First-principles data

Compound & Space group & System & Method & Remark & Result \\
\hline
α-quartz SiO2 & P3221 & N on O's site next to P on Si's site, charge 0 & r2SCAN & - & average partial charge from Bader analysis of 3 oxygen atoms 2.0 Å away from the defect center -1.59 e; Bader effective charge of an individual Si atom at a distance of 2.3 Å from the defect center 3.20 e; Bader effective charge of an individual O atom at a distance of 3.0 Å from the defect center -1.62 e; Bader effective charge of an individual Si atom at a distance of 3.1 Å from the defect center 3.23 e; average partial charge from Bader analysis of 2 oxygen atoms 3.3 Å away from the defect center -1.62 e; average partial charge from Bader analysis of 2 silicon atoms 3.4 Å away from the defect center 3.23 e \\
monoclinic HfO$_{2}$ (P21/c) alloyed with Zr at 50% of the metal sites & - & 0 GPa, Hf$_{16}$Zr$_{16}$O$_{64}$ quasirandom supercell, single configuration & r²SCAN+rVV10 & - & mean net Bader charge of Zr 2.68 e; mean net Bader charge of Hf 2.72 e; mean net Bader charge of O -1.35 e \\
ordered Hf$_{0.5}$Zr$_{0.5}$O$_{2}$ & Pc, monoclinic & C hopping between interstitial positions, an ordered alloy, path: the lowest for long-range travel along one line, charge +4 & PBEsol & not checked against measurements & activation energy for migration 0.89 eV \\
Si-terminated (112) slab of tetragonal MoSi$_{2}$ with In substituted at one Si site 2.5 Å below the surface & - & - & BEEF-vdW on rescaled rev-vdW-DF2 geometries & the same calculation in rev-vdW-DF2 missed its lab check on pure metals & substitutional impurity formation energy (μ_In set by gaseous InH$_{3}$ minus 3/2 H$_{2}$, μ_Si by bulk solid Si) 0.66 eV; segregation energy relative to the equivalent site 4.4 Å below the surface (negative if this site is favored) 0.28 eV \\
product complex (PC) of WF$_{6}$(g) + Si(OSiH$_{3}$)$_{3}$(g) → WF$_{5}$(g) + SiF(OSiH$_{3}$)$_{3}$(g) & - & doublet; second reactant: a molecular model of an E′ centre, which is a threefold Si with an unpaired electron; surface modeled: silica & r²SCAN-D4//ωB97X-D3(BJ) (ωB97X-V for some structures) & not checked against measurements; strong spin-orbit coupling is left out & relative enthalpy ΔH at 298 K (isolated reactants taken as zero) -233.6 kJ mol⁻¹ \\
t-ZrO$_{2}$:Sr (P42/nmc) with 3.12% Sr on the cation sublattice and 1.56% charge-compensating V_O on the O sublattice & - & film constrained in plane to the (111) net of the polar phase, biaxially strained by -1%, own lowest-energy orientation, alloy modeled by one Zr$_{31}$SrO$_{63}$ SQS & HSE06 on r²SCAN+rVV10 geometries & not checked against measurements & energy of the highest filled state with respect to the polar Pca2_1 film's, with the anions as the alignment reference -0.06 eV; conduction-band offset relative to the polar Pca21 film (anion-aligned) 0.43 eV \\
Cl-terminated Si(100)-(2×1), one Cl per dimer atom & - & etch step Cl2(g) → Cl (held as an anion, near the surface but with no covalent bond to it) + Cl (on the site's own Si and its neighbour Si), with the surface's Si-Si (the named bond) parted (the first reaction of Cl2 near the Si-Si dimer bond of (*Ge)(*Si)(*SiCl)SiCl; Ge in place of one of the site's Si neighbours), 1.18 nm² supercell & rev-vdW-DF2//r²SCAN+rVV10 & r2SCAN+rVV10 missed its lab check on barriers; another bond may react more easily & activation barrier relative to the adsorbed state 0.55 eV; energy of the transition state relative to the isolated reactants 0.39 eV; reverse activation energy 0.58 eV; largest cumulative energy rise between any state and a later one on the reaction pathway 0.55 eV \\
a-InGaZnO (In:Ga:Zn = 1:1:2) with one O atom replaced by F & - & on a threefold O site with Zn (1.92, 1.95 Å) and In (2.11 Å) neighbors in the defect-free host, Fermi energy at the conduction band edge, with respect to ½F$_{2}$ and ½O$_{2}$ & HSE06 & a learned potential made the glass; not checked against measurements; one site in one model; includes a lasting rearrangement of the glass & energy of formation for charge state -1 -0.37 eV \\